According to DFT-PBEsol, Heusler Cu$_2$CoSn has a volume of 13.3 Å³ per atom.